First-principles data

NaCdAs in F-43m; DFT (PBEsol); shear modulus (Hill average) 25.59 GPa; Young's modulus (Hill average) 64.39 GPa; elastic constant C11 80.52 GPa; elastic constant C12 26.24 GPa; elastic constant C44 24.61 GPa; Poisson's ratio (Hill average) 0.258
tetragonal GaZr₄Si in I422; MACE-MPA-0 (machine-learned potential); shear modulus (Hill average) 59.03 GPa; Young's modulus (Hill average) 149.7 GPa; elastic constant C11 167.3 GPa; elastic constant C12 92.31 GPa; elastic constant C13 74.02 GPa; elastic constant C33 156.3 GPa
hexagonal MoV₅N₆ in P6̄2m; PET-OMat-S (machine-learned potential); shear modulus (Hill average) 242.9 GPa; Young's modulus (Hill average) 592.7 GPa; elastic constant C11 659.9 GPa; elastic constant C12 188.5 GPa; elastic constant C13 158.2 GPa; elastic constant C33 857.7 GPa
1T-nickel ditelluride; PET-OMAD-S (machine-learned potential); shear modulus (Hill average) 27.50 GPa; Young's modulus (Hill average) 72.58 GPa; elastic constant C11 131.6 GPa; elastic constant C12 43.89 GPa; elastic constant C13 43.63 GPa; elastic constant C33 88.68 GPa
orthorhombic Ru₃WTa in Cmcm; PET-MAD-S 1.6 (machine-learned potential); shear modulus (Hill average) 47.23 GPa; Young's modulus (Hill average) 132.2 GPa; Poisson's ratio (Hill average) 0.400; longitudinal speed of sound in a polycrystal 4.418 km/s; transverse speed of sound in a polycrystal 1.807 km/s; elastic Debye temperature 245.1 K
Y3AlC in Pm-3m; DFT (r2SCAN); shear modulus (Hill average) 69.79 GPa; Young's modulus (Hill average) 163.8 GPa; elastic constant C11 184.4 GPa; elastic constant C12 33.34 GPa; elastic constant C44 66.21 GPa; Poisson's ratio (Hill average) 0.174
CaSb2SnO6 in R3; DFT (PBEsol); shear modulus (Hill average) 25.95 GPa; Young's modulus (Hill average) 63.12 GPa; elastic constant C11 114.3 GPa; elastic constant C12 58.34 GPa; elastic constant C13 4.13 GPa
Fe8In in I4/mmm; PET-OMat-S (machine-learned potential); shear modulus (Hill average) 65.53 GPa; Young's modulus (Hill average) 167.3 GPa; elastic constant C11 175.4 GPa; elastic constant C12 103.0 GPa; elastic constant C13 96.48 GPa; elastic constant C33 182.4 GPa
GaAl2BAs4 in R3m; DFT (PBEsol); shear modulus (Hill average) 45.50 GPa; Young's modulus (Hill average) 114.5 GPa; elastic constant C11 137.9 GPa; elastic constant C12 45.67 GPa; elastic constant C13 41.70 GPa
tetragonal Al₂Zn₂Sr in P4/mmm; MACE-MPA-0 (machine-learned potential); shear modulus (Hill average) 34.94 GPa; Young's modulus (Hill average) 86.00 GPa; elastic constant C11 89.58 GPa; elastic constant C12 22.23 GPa; elastic constant C13 40.01 GPa; elastic constant C33 100.2 GPa
monoclinic ZrTlS₂Cl in P2₁/m; DFT (PBEsol); shear modulus (Hill average) 12.16 GPa; Young's modulus (Hill average) 32.06 GPa; highest zone-centre vibration of the computed cell 321.0 cm⁻¹; Poisson's ratio (Hill average) 0.318; longitudinal speed of sound in a polycrystal 2.989 km/s; transverse speed of sound in a polycrystal 1.543 km/s
monoclinic OsRbCsO₂F₄ in Cm; DFT (PBEsol); shear modulus (Hill average) 10.40 GPa; Young's modulus (Hill average) 26.89 GPa; highest zone-centre vibration of the computed cell 930.0 cm⁻¹; energy of mixing from Rb2OsO2F4 and Cs2OsO2F4 in the C2/m structure 4.813 meV/atom; Poisson's ratio (Hill average) 0.292; longitudinal speed of sound in a polycrystal 2.561 km/s
AlGa3Se4Te2 in Cm; PET-MAD-S 1.6+D3(BJ) (machine-learned potential); shear modulus (Hill average) 20.85 GPa; Young's modulus (Hill average) 51.41 GPa; Poisson's ratio (Hill average) 0.233; longitudinal speed of sound in a polycrystal 3.472 km/s; transverse speed of sound in a polycrystal 2.048 km/s; elastic Debye temperature 225.3 K
hexagonal TiSc in P6̄m2, superlattice period 1 + 1; SevenNet-l3i5 (machine-learned potential); shear modulus (Hill average) 27.59 GPa; Young's modulus (Hill average) 75.25 GPa; highest zone-centre vibration of the computed cell 135.4 cm⁻¹; Poisson's ratio (Hill average) 0.364; longitudinal speed of sound in a polycrystal 5.857 km/s; transverse speed of sound in a polycrystal 2.711 km/s
orthorhombic SnBa₂F₆ in Immm; SevenNet-0 (machine-learned potential); shear modulus (Hill average) 19.66 GPa; Young's modulus (Hill average) 53.24 GPa; Poisson's ratio (Hill average) 0.354; longitudinal speed of sound in a polycrystal 4.242 km/s; transverse speed of sound in a polycrystal 2.018 km/s; elastic Debye temperature 251.6 K
monoclinic Ca₂LiNaAsP in Pm, superlattice period 2 + 2; DFT (PBEsol); shear modulus (Hill average) 21.31 GPa; Young's modulus (Hill average) 54.08 GPa; Poisson's ratio (Hill average) 0.269; longitudinal speed of sound in a polycrystal 5.261 km/s; transverse speed of sound in a polycrystal 2.958 km/s; elastic Debye temperature 337.2 K
tetragonal Sn₄PdCo in P4/mmm; MACE-MPA-0 (machine-learned potential); shear modulus (Hill average) 27.86 GPa; Young's modulus (Hill average) 74.82 GPa; elastic constant C11 114.1 GPa; elastic constant C12 69.96 GPa; elastic constant C13 53.69 GPa; elastic constant C33 132.3 GPa
RbMg4P2As in P4/mmm; PET-OMat-S+D3(BJ) (machine-learned potential); shear modulus (Hill average) 21.53 GPa; Young's modulus (Hill average) 53.96 GPa; elastic constant C11 92.59 GPa; elastic constant C12 17.37 GPa; elastic constant C13 12.87 GPa; elastic constant C33 62.67 GPa
rhombohedral Nb₂ZrSi₂C₅ in R3m; PET-OMat-S (machine-learned potential) (remark: doubtful: the cell is unstable against strain in DFT); shear modulus (Hill average) 50.53 GPa; Young's modulus (Hill average) 138.1 GPa; elastic constant C11 282.6 GPa; elastic constant C12 107.4 GPa; elastic constant C13 115.3 GPa; elastic constant C33 318.1 GPa
monoclinic WTa₅Ti₂ in C2; SevenNet-l3i5 (machine-learned potential); shear modulus (Hill average) 24.86 GPa; Young's modulus (Hill average) 71.32 GPa; highest zone-centre vibration of the computed cell 213.8 cm⁻¹; energy of mixing from TiW3 and TiTa3 in the Immm structure -23.33 meV/atom; Poisson's ratio (Hill average) 0.434; longitudinal speed of sound in a polycrystal 3.922 km/s
cubic barium aluminum niobate in Fm3̄m; DFT (PBEsol); shear modulus (Hill average) 103.8 GPa; Young's modulus (Hill average) 259.5 GPa; Poisson's ratio (Hill average) 0.250; longitudinal speed of sound in a polycrystal 6.913 km/s; transverse speed of sound in a polycrystal 3.990 km/s
trigonal W₂InScO₈ in P3̄m1; DFT (PBEsol); shear modulus (Hill average) 17.79 GPa; Young's modulus (Hill average) 46.34 GPa; elastic constant C11 91.50 GPa; elastic constant C12 44.80 GPa; elastic constant C13 20.33 GPa
tetragonal Cd₂KNaAs₂ in P4mm; DFT (PBEsol); shear modulus (Hill average) 15.30 GPa; Young's modulus (Hill average) 39.24 GPa; elastic constant C11 73.08 GPa; elastic constant C12 14.53 GPa; elastic constant C13 18.20 GPa; elastic constant C33 35.68 GPa
tetragonal InZnTiHf in P4mm; PET-OMAD-S (machine-learned potential); shear modulus (Hill average) 48.92 GPa; Young's modulus (Hill average) 127.5 GPa; elastic constant C11 157.5 GPa; elastic constant C12 77.09 GPa; elastic constant C13 89.99 GPa; elastic constant C33 141.1 GPa
hexagonal AlV₄C₂P in P6̄m2; PET-OMAD-S (machine-learned potential); shear modulus (Hill average) 120.0 GPa; Young's modulus (Hill average) 296.8 GPa; elastic constant C11 315.0 GPa; elastic constant C12 85.52 GPa; elastic constant C13 146.0 GPa; elastic constant C33 312.0 GPa
AsSeCl in P21/m; rVV10; shear modulus (Hill average) 13.74 GPa; Young's modulus (Hill average) 35.36 GPa; Poisson's ratio (Hill average) 0.287; hole mass (harmonic mean over directions) 1.793 m_e
orthorhombic Ga₂BiLaO₆ in Imm2; DFT (PBEsol); shear modulus (Hill average) 71.32 GPa; Young's modulus (Hill average) 187.7 GPa; Poisson's ratio (Hill average) 0.316; longitudinal speed of sound in a polycrystal 5.657 km/s; transverse speed of sound in a polycrystal 2.933 km/s
tetragonal VSe₄ in P4/mcc; MACE-MPA-0 (machine-learned potential); shear modulus (Hill average) 21.19 GPa; Young's modulus (Hill average) 52.24 GPa; elastic constant C11 62.44 GPa; elastic constant C12 22.29 GPa; elastic constant C13 12.93 GPa; elastic constant C33 71.65 GPa
rhombohedral Lu₄Ba₃O₉ in R3̄; MACE-MPA-0 (machine-learned potential); shear modulus (Hill average) 56.37 GPa; Young's modulus (Hill average) 144.8 GPa; elastic constant C11 201.5 GPa; elastic constant C12 81.45 GPa; elastic constant C13 55.07 GPa; elastic constant C33 219.0 GPa
monoclinic CsHSe in P2₁/m; MACE-MPA-0 (machine-learned potential) (remark: doubtful: it relaxed to a cell whose proportions differ from the given one's by over 8%); shear modulus (Hill average) 5.60 GPa; Young's modulus (Hill average) 14.58 GPa; Poisson's ratio (Hill average) 0.302; longitudinal speed of sound in a polycrystal 2.348 km/s; transverse speed of sound in a polycrystal 1.250 km/s; elastic Debye temperature 129.8 K
SrLa2SnO6 in R-3; SevenNet-l3i5 (machine-learned potential); shear modulus (Hill average) 46.81 GPa; Young's modulus (Hill average) 119.6 GPa; elastic constant C11 184.2 GPa; elastic constant C12 78.39 GPa; elastic constant C13 40.07 GPa; elastic constant C33 138.8 GPa
monoclinic Nb₂Ca₃O₈ in C2/m; MACE-MPA-0 (machine-learned potential); shear modulus (Hill average) 37.78 GPa; Young's modulus (Hill average) 97.69 GPa; Poisson's ratio (Hill average) 0.293; longitudinal speed of sound in a polycrystal 6.013 km/s; transverse speed of sound in a polycrystal 3.254 km/s; elastic Debye temperature 433.2 K